Simulation summary

At the PBEsol level, In₃AlN₄ [P4̄3m] (biaxial ε∥ = +2%, (001) plane) shows an energy relative to the unstrained cell of 5.223 meV/atom and a mean in-plane stress, positive in tension of 3.045 GPa.

According to PBEsol, 2-manganese tetraphosphide [P1̄] (+2% biaxial strain in (010), no Poisson relaxation) has an energy relative to the unstrained cell of 14.44 meV/atom and a mean in-plane stress, positive in tension of 7.751 GPa.